Calculated properties

formula; space group; case; method; remark; result
InP; F-43m; ordered alloy with Sb substituting for 1 of 8 P atoms, F-43m In₈P₇Sb cell, zero net charge, [111] tensile loading, transverse and shear stresses relaxed; r²SCAN; -; "strain perpendicular to both the pulling direction and [1-10] at 1% axial extension -0.2 %; strain perpendicular to both the pulling direction and [1-10] at 2.5% axial extension -0.5 %; strain perpendicular to both the pulling direction and [1-10] at 5% axial extension -1.0 %; strain perpendicular to both the pulling direction and [1-10] at 7.5% axial extension -1.4 %; strain perpendicular to both the pulling direction and [1-10] at 10% axial extension -1.7 %; strain perpendicular to both the pulling direction and [1-10] at 12.5% axial extension -1.9 %"
Pt; Fm-3m; [100] tensile deformation with full transverse and shear relaxation; r²SCAN; "a lower, probably false magnetic state was set aside; past the first instability in r2SCAN"; "strain perpendicular to both the pulling direction and [010] at 37.5% axial extension -7.4 %; strain perpendicular to both the pulling direction and [010] at 40% axial extension -7.5 %"
ZrAl3; I4/mmm; D023 structure, in tension along [100], other stresses relaxed; r²SCAN; -; "transverse strain along [010] at 1% tensile strain -0.3 %; transverse strain along [010] at 2.5% tensile strain -0.6 %; transverse strain along [010] at 5% tensile strain -1.2 %; transverse strain along [010] at 7.5% tensile strain -1.8 %; transverse strain along [010] at 10% tensile strain -2.3 %"
NiSi₂; Fm-3m; fluorite structure, uniaxial tension along [111], all other stress components relaxed; r²SCAN; -; "strain perpendicular to both the pulling direction and [1-10] at 15% axial extension -3.5 %; strain perpendicular to both the pulling direction and [1-10] at 17.5% axial extension -4.0 %; strain perpendicular to both the pulling direction and [1-10] at 20% axial extension -4.4 %; strain perpendicular to both the pulling direction and [1-10] at 22.5% axial extension -4.9 %; strain perpendicular to both the pulling direction and [1-10] at 25% axial extension -5.3 %"
Mo₃Si; Pm-3n; Cr₃Si-type, uniaxial tension along [100], other stress components relaxed; r²SCAN; -; "strain perpendicular to both the pulling direction and [010] at 15% axial extension -2.8 %; strain perpendicular to both the pulling direction and [010] at 17.5% axial extension -3.2 %"
ScN; Fm-3m; [111] tensile deformation with full transverse and shear relaxation; r²SCAN; past the first instability in r2SCAN; "strain perpendicular to both the pulling direction and [1-10] at 25% axial extension -1.1 %; strain perpendicular to both the pulling direction and [1-10] at 27.5% axial extension -0.8 %; strain perpendicular to both the pulling direction and [1-10] at 30% axial extension -0.6 %; strain perpendicular to both the pulling direction and [1-10] at 32.5% axial extension -0.4 %; strain perpendicular to both the pulling direction and [1-10] at 35% axial extension -0.3 %; strain perpendicular to both the pulling direction and [1-10] at 37.5% axial extension -0.2 %"
Ti₅Si₃; P6₃/mcm; Mn₅Si₃-type, uniaxial tension along [10-10], other stress components relaxed; r²SCAN; past the first instability in r2SCAN; "transverse strain along [-12-10] at 20% tensile strain -5.1 %; transverse strain along [-12-10] at 22.5% tensile strain -5.8 %; transverse strain along [-12-10] at 25% tensile strain -6.5 %; transverse strain along [-12-10] at 27.5% tensile strain -7.3 %; transverse strain along [-12-10] at 30% tensile strain -7.0 %"
Al3Sc; Pm-3m; L12 structure, under a constant hydrostatic pressure of 4 GPa, in tension along [100], other stresses relaxed, stress and strain counted from the hydrostatic state; r²SCAN; -; "strain perpendicular to both the pulling direction and [010] at 1% axial extension -0.2 %; strain perpendicular to both the pulling direction and [010] at 2.5% axial extension -0.4 %; strain perpendicular to both the pulling direction and [010] at 5% axial extension -0.8 %; strain perpendicular to both the pulling direction and [010] at 7.5% axial extension -1.1 %; strain perpendicular to both the pulling direction and [010] at 10% axial extension -1.5 %; strain perpendicular to both the pulling direction and [010] at 12.5% axial extension -1.8 %"